[r2SCAN] Hf₃PdAg₂ (space group #123): density of states within about 0.2 eV of the Fermi level = 1.066 states/eV per atom, Drude plasma energy (mean over directions) = 4.463 eV, Drude plasma energy (in the basal plane) = 4.760 eV, Drude plasma energy (along c) = 3.802 eV, resistivity times mean free path, ρλ (mean over directions) = 9.706 10⁻¹⁶ Ω m², resistivity times mean free path, ρλ (in the basal plane) = 8.578 10⁻¹⁶ Ω m²